Compound, Case, Theory, Work function [eV]
(001)-oriented ThCr2Si2-type BaNi₂As₂ surface, no spin, r2SCAN+rVV10, 1.59